r²SCAN predicts that triclinic BaSr2MoSe6 [P1] has an average volume per atom of 29.0 Å3/atom.
r²SCAN gives orthorhombic WMo2N [Pmma] an average volume per atom of 13.1 Å3/atom.
PBEsol gives hexagonal Nb2Mn3Sn [P6_3/mmc] an average volume per atom of 14.5 Å3/atom.
r2SCAN+rVV10 gives TaNF2 [Pbca] an average volume per atom of 11.8 Å3/atom.